First-principles data

formula & system & functional & remark & result \\
\hline
w-aluminum nitride & zirconium-scandium pair (Zr_Al–Sc_Al), minimum-energy configuration at every charge state & DD-r2SCAN & not checked against measurements & ΔV_rel (q = -1, E_F = E_V) 17.7 Å3; V_rel (q = -1, E_F = CBM) 10.7 Å3; strain derivative of the defect formation energy, dE_f/dε, for biaxial tension in the (001) plane, q = -1, E_F at the VBM -644 meV/%; lowest slope of formation energy vs. tensile strain among defect orientations, uniaxial stress along [100], charge -1, Fermi level at the valence band maximum -232 meV/%; formation energy change per unit tensile strain under [100] uniaxial stress, highest value over orientations, q = -1, E_F at the valence band maximum -228 meV/% \\
α-aluminium oxide & yttrium-gallium pair (Y_Al–Ga_Al), minimum-energy configuration at every charge state & HSE06 & not checked against measurements & ΔV_rel (q = +1, E_F = E_V) 17.0 Å3; V_rel (q = +1, E_F = CBM) 25.2 Å3 \\